Computed values

* Pd2AgCu3(101) surface (P4/mmm), 8.5-Å-thick slab: DFT (r2SCAN) density of states within about 0.2 eV of the Fermi energy 0.308 states/eV per atom
* CaYPt2, film with its surfaces parallel to the (110) planes, thickness ≈ 10 Å, indices referred to the ordered cell, Sc substituted for the outermost Ca: HISS density of states within about 0.2 eV of the Fermi energy 0.449 states/eV per atom
* Hf5In (P-62m), (10-10) surface, 9.4 Å film: DFT (r2SCAN) density of states within about 0.2 eV of the Fermi energy 1.080 states/eV per atom
* Ti2Mo3S10 (Cm), 2D slab, 2 layers thick: DFT (r2SCAN) density of states within about 0.2 eV of the Fermi energy 0.316 states/eV per atom
* MgScAu2, film with its surfaces parallel to the (110) planes, ~9 Å thick, outermost Au replaced by Cu: mBEEF density of states within about 0.2 eV of the Fermi energy 0.540 states/eV per atom
* Fe2C, film with its surfaces parallel to the (010) planes, ~10 Å thick, outermost Fe replaced by Cr: hybrid DFT (HSE06) density of states within about 0.2 eV of the Fermi energy 0.234 states/eV per atom, spin polarization near the Fermi level 18.28 %, largest local magnetic moment (spin contribution) 3.113 μ_B
* MnFe2Al3, film with its surfaces parallel to the (101) planes, thickness ≈ 8 Å, indexed as {310} in the underlying cubic cell, In substituted for the outermost Al: DFT (PBEsol) density of states within about 0.2 eV of the Fermi energy 1.073 states/eV per atom, largest local magnetic moment (spin contribution) 2.796 μ_B
* WPt4 (I4/m): optB86b-vdW density of states within about 0.2 eV of the Fermi energy 0.862 states/eV per atom